Simulation summary

formula	system	functional	remark	XPS chemical shift ΔEb of the In 3d level relative to its mean in the defect-free film [eV]
amorphous InGaZnO4	In atom (with a share of the trapped electrons; neighbours O at 2.15, 2.16, 2.27 and 2.43 Å; nearest metal Zn at 2.94 Å; 1.88 Å from the defect) at an O vacancy (charge 0; the missing O was bonded to 1 In and 2 Zn; nearest metals Zn at 1.9 Å, In at 1.9 Å, Zn at 2.3 Å, Ga at 2.8 Å and Ga at 3.0 Å)	LAK ΔSCF on r2SCAN geometries	not checked against measurements; a learned potential made the glass	-0.49